Computed values

We ran GGA-PBEsol on a sheet of ordered BiBr0.5I0.5Cl2 (+0.5% biaxial strain in its plane) and found that its mean distance to the closest neighbouring atom is 2.769 Å, its z_max − z_min of the atomic positions is 3.613 Å, its distance from bismuth to the closest atom in its first coordination shell is 2.697 Å and its maximum distance from Bi to its first-shell neighbors is 3.062 Å.